Within PBEsol ΔSCF on r2SCAN+rVV10 geometries, an F atom (in F5Mo; bonded to Mo, and to Zn of the surface; F-Mo 2.01 Å, F-surface Zn 1.94 Å) of reacted MoF6 (split into F5MoO (with O from the slab, on Zn) and F (on Zn)) on clean (10-10) surface of wurtzite ZnO (coverage = 0.75/nm2) (remark: not checked against measurements; other products may be lower) is found to have a F 1s BE shift (reference: F attached to Mo in MoF6 vapor) of -2.35 eV.

An F atom (bonded to S; F-S 1.54 Å) of intact adsorbed SF4 on bare α-Al2O3 (0001) substrate (coverage = 0.73/nm2) was studied in HSE06 ΔSCF on r2SCAN+rVV10 geometries (remark: not checked against measurements; partly dissociated, with a bond stretched by over 18%; at best metastable, as a reacted form is lower; less sure, as electrons probably drifted into a level that the hole pulls down), where its F 1s XPS peak shift on the binding-energy scale (zero at F bonded to S in gas-phase SF4, with its heavy neighbor 1.56 Å away) equals -1.09 eV.

An F atom (bonded to Hf; one of 4 alike) of gaseous hafnium tetrafluoride (HfF4) (free molecule) was studied in all-electron r2SCAN ΔSCF on r2SCAN+rVV10 geometries (remark: its lab check passed, but lacked some of these elements), where its F 1s BE shift (reference: F attached to H in HF vapor) equals -1.68 eV.

Within r2SCAN ΔSCF on r2SCAN+rVV10 geometries, an F atom (in F5W; bonded to W; F-W 1.85 Å; one of 4 alike) of the adsorbed product of the step O-H* + WF6 → O-WF5* + HF on GaAs(110) with coadsorbed OH and H, one on each first-layer Ga and As atom, respectively (coverage = 0.74/nm2) (remark: not checked against measurements; the surface is metastable, as it has a lower form; the product may have lower forms; less sure, as electrons probably drifted into a level that the hole pulls down) is found to have a F 1s BE shift (reference: F attached to W in WF6 vapor) of -2.97 eV and a final-state relaxation contribution to the F 1s chemical shift from fluorine bonded to tungsten in the free WF6 molecule of -1.56 eV.

An F atom (bonded to 3 La of the surface; F-surface La 2.38 to 2.55 Å) of reacted NF3 (split into NO (with O from the slab, on La and O) and 3 × F (on La)) on bare h-La2O3(0001) (coverage = 0.83/nm2) was studied in PBEsol ΔSCF on r2SCAN+rVV10 geometries (remark: not checked against measurements; other products may be lower; a little less sure, as it converged slowly), where its F 1s BE shift (reference: F attached to N in NF3 vapor) equals -5.64 eV.

Within PBEsol ΔSCF on r2SCAN+rVV10 geometries, an F atom (in F3S; bonded to S) of reacted SF4 (split into F3S (on O and Zr) and F (on Zr)) on clean (-111)-oriented monoclinic ZrO2 surface (coverage = 0.75/nm2) (remark: not checked against measurements; other products may be lower) is found to have an E_B(F 1s) minus mean E_B of the 4 F bonded to S in gaseous SF4 of -1.31 eV.

The Ge–F complex (GeY–FO) in cubic yttrium oxide (charge 0, on the Y site with 6 O at 2.28 Å, atom: F with 3 Y at 2.25 to 2.42 Å and 2 O at 2.75 to 2.78 Å, part of the defect) was studied in PBEsol ΔSCF on r2SCAN geometries (remark: such values missed their lab check, which had only other elements), where its F 1s core-level binding energy shift relative to substitutional F on the O site in charge state +1 equals -0.96 eV.

Within PBEsol ΔSCF on r2SCAN geometries, S on Ge's site next to interstitial F in diamond-cubic Ge (space group Fd-3m) (at the measured lattice, charge -1, atom: F with 2 Ge at 1.85 to 2.39 Å, part of the defect) (remark: such values missed their lab check, which had only other elements; one k-point can split like atoms by about 0.3 eV) is found to have a ΔE_B(F 1s) relative to F_i (q = -1) of 1.38 eV.

Within PBEsol ΔSCF on r2SCAN+rVV10 geometries, an F atom (in F3S, which has no bond to the surface; bonded to S; F-S 1.57 Å; one of 2 alike) of reacted SF6 (split into F3S (with no bond to the surface), F (on In), F (on As) and F (on Ga)) on bare (110) face of In0.5Ga0.5As (coverage = 0.69/nm2) (remark: not checked against measurements; the alloy is an ordered stand-in; other products may be lower; less sure, as electrons probably drifted into a level that the hole pulls down; a charge-transfer final state, so the main line may lie higher) is found to have a F 1s BE shift (reference: F attached to S in SF6 vapor) of -2.11 eV.

Within HSE06 ΔSCF on r2SCAN+rVV10 geometries, an F atom (bonded to W; one of 6 alike) of intact adsorbed WF6 on amorphous Si3N4 with 4.3 F and 4.3 NH per nm² (coverage 0.86 per nm²) (remark: not checked against measurements; one small patch, and a learned potential made the glass; the surface is metastable, as it has a lower form; at best metastable, as a reacted form is lower; less sure, as electrons probably drifted into a level that the hole pulls down) is found to have a F 1s BE shift (reference: F attached to W in WF6 vapor) of -2.98 eV.

Within HSE06 ΔSCF on r2SCAN geometries, the F–C complex (FC–CSi) in 4H-silicon carbide (4H polytype, charge -3, on the Si site with 4 C at 1.89 to 1.90 Å, atom: F with 1 C at 1.42 Å, part of the defect) (remark: such values missed their lab check, which had only other elements) is found to have a F 1s core-level binding energy shift relative to substitutional F on the C site in charge state +1 of -4.19 eV.

An F atom (in F5Mo; bonded to Mo, and to Cu of the surface; F-Mo 2.04 Å, F-surface Cu 2.09 Å; one of 2 alike) of the adsorbed product of the step MoF6 → MoF5* + F* on clean Cu(111) (coverage = 1.14/nm2) was studied in PBEsol ΔSCF on r2SCAN+rVV10 geometries (remark: not checked against measurements; may be in another magnetic state; the product may have lower forms), where its ΔBE(F 1s) vs. F bonded to Mo in MoF6(g) (adsorbate-free surface work function Φ added) equals -4.96 eV.